With r²SCAN, we obtain for the Ti2Sn (001) surface in Pnma, orthorhombic (t_film = 17.1 Å) a mean nearest-neighbour distance of 2.818 angstrom, a height difference between the highest and lowest nuclei in the film of 15.92 angstrom and a shortest nearest-neighbor distance of 2.731 angstrom. Calculations on the Zr4N5 (100) surface in I4/m, tetragonal (t_film = 10.8 Å) with r²SCAN yield a mean nearest-neighbour distance of 2.104 angstrom, a height difference between the highest and lowest nuclei in the film of 10.13 angstrom and a shortest nearest-neighbor distance of 1.977 angstrom. With HSE, we obtain for a neutral N monovacancy (next to 3 Ge) in Zr2Ge3SiN8 in Imm2, orthorhombic (28-atom host supercell) a calculated maximum gap around the Fermi energy of 0.908 eV and a calculated electronic gap between occupied and empty levels of 0.000 eV. Calculations on Cu4Sn3Bi in Pmm2, orthorhombic with vdW-DF-cx yield an electronic DOS in a window of about ±0.4 eV centered on the Fermi energy of 0.373 states/eV per atom. With rev-vdW-DF2, we obtain for the (100) surface of Sc2Co2Zn in Immm (7.9 Å film) (remark: doubtful: it includes the strain energy of another functional's geometry) a surface energy γ of 1.81 J/m². With GGA-PBEsol, we obtain for the Mg2Au2Ag (101) surface in P4/mbm, tetragonal (t_film = 11.9 Å) an electronic DOS in a window of about ±0.2 eV centered on the Fermi energy of 0.334 states/eV per atom. With r²SCAN+rVV10, we obtain for TiTe3 (titanium tritelluride) in P2_1/m, monoclinic an electronic DOS in a window of about ±0.4 eV centered on the Fermi energy of 0.336 states/eV per atom. Calculations on neutral Rh on the Sn site in LuRhSn in P31m, trigonal (27-atom host supercell, chemical potentials taken from the elemental phases) with r²SCAN yield an E_form of 1.29 eV.